{"compound": "petedunnite (CaZnSi₂O₆)", "space_group": "#15", "system": "P_Si, defect formation energy minimized over growth conditions", "method": "r²SCAN with HSE06 band edges", "defect formation energy at mid-gap [eV]": 0.63}
{"compound": "ordered BeSiAs₁.₅P₀.₅", "space_group": "#5", "system": "Vac_Si, defect formation energy minimized over growth conditions", "method": "r²SCAN with HSE06 band edges", "remark": "further charges may be stable", "defect formation energy at mid-gap [eV]": 2.45}